First-principles data

Ag1 Hf2 Mo1 (space group P4/mmm); MACE-MPA-0 (machine-learned potential); E_form -0.13 eV per atom
Mg3ZnSeTe3 (space group R3m); LDA (remark: doubtful: it includes the strain energy of another functional's geometry); E_form -0.77 eV per atom
Cd1 Mg2 O4 Zn1 (space group R3m); PBEsol+D3(BJ); E_form -2.15 eV per atom
Ru2 Si1 (space group P-62m); r2SCAN; E_form -0.33 eV per atom
Ge3 Se1 (space group Cmcm); r2SCAN; E_form 0.33 eV per atom
Al5N4As (space group I-4m2); PET-OMat-S (machine-learned potential); E_form -1.05 eV per atom
ordered Sn0.75Ge0.25Se (space group Pm); rVV10; E_form -0.41 eV per atom
Ag2 Ga2 S3 Te1 (space group C2); PBEsol; E_form -0.43 eV per atom
C1 Ge7 (space group Pm); SCAN (remark: doubtful: it includes the strain energy of another functional's geometry); E_form 0.31 eV per atom
S2 Sn1 Zn1 (space group P-3m1); TM; E_form -0.46 eV per atom
As2 B3 Ga5 N6 (space group P3m1); r2SCAN; E_form -0.25 eV per atom
NaSrHgBi (space group F-43m); LDA; E_form -0.67 eV per atom
Mo2AlC MAX phase; r2SCAN; E_form -0.21 eV per atom
Ag1 B1 C4 P4 (space group P-43m); PBEsol; E_form 1.09 eV per atom
Ge3 S3 Se1 Sn3 Te2 (space group Cm); WC (remark: doubtful: it includes the strain energy of another functional's geometry); E_form -0.27 eV per atom
CaCdOTe (space group P63mc); MACE-MPA-0+D3(BJ) (machine-learned potential); E_form -1.55 eV per atom
Al2 As1 In1 P2 (space group P3m1); PBEsol; E_form -0.38 eV per atom
La1 Sc2 Zn1 (space group P4mm); AM05; E_form -0.10 eV per atom
B4 Fe1 Mn2 Re1 (space group Pm); HSE06; E_form -0.24 eV per atom
Ta2CdC (space group P63/mmc); rSCAN; E_form -0.42 eV per atom
Mo2IrNi (space group Pmm2); HSE06; E_form -0.11 eV per atom
Sr2Ag2PAs (space group P-6m2); r2SCAN; E_form -0.91 eV per atom
Se3 Si1 Zn1 (space group R-3); LDA (remark: doubtful: it relaxed to a cell whose proportions differ from the given one's by over 8%); E_form -0.39 eV per atom
Be1 Cd1 Hg1 Se3 (space group Cm); r2SCAN; E_form -0.61 eV per atom
Ag1 Au1 C6 Cu1 Na3 (space group Cm); optB88-vdW; E_form 0.29 eV per atom
Co2 Ge1 In2 (space group P-3m1); rMS-RPBEl; E_form -0.05 eV per atom
SrCaS6 (space group P-4); LDA; E_form -1.20 eV per atom
Ni1 Ru2 Ti1 (space group P4/mmm); MACE-MPA-0 (machine-learned potential); E_form -0.29 eV per atom
Ge2 Ir1 La1 Mg1 (space group I-4m2); r2SCAN; E_form -0.73 eV per atom
Rh4IrPtCu6 (space group Cm); PBEsol; E_form 0.08 eV per atom
Rb2KAt3 (space group P-3m1); r2SCAN+SOC; E_form -1.42 eV per atom
Al2 C1 O1 (space group I-42d); MS2 (remark: doubtful: it includes the strain energy of another functional's geometry); E_form -1.30 eV per atom